First-principles data

HSE06 predicts that Cu3YO3 in P2/c has a calculated least direct gap of 1.67 eV and a density of 5.53 g/cm³.
r²SCAN gives SrSc2O4 in Pnma an energy of formation of -3.65 eV/atom.
r²SCAN predicts that FeTi15C16 in Im-3m (remark: the magnetic order is undecided) has a largest atomic moment of 2.36 μB, a magnetisation of 0.09 T, a size of the spin polarisation at Fermi level of 17 % and a lead of parallel spins over the best other order of 0.0 meV per magnetic atom.
Experiment gives SiS2 (orthorhombic, Ibam) a density of 2.02 g/cm³. vdW-DF-cx predicts that silicon disulfide (SiS2) in R-3m has a density of 2.79 g/cm³ and an energy above competing phases of 26 meV/atom.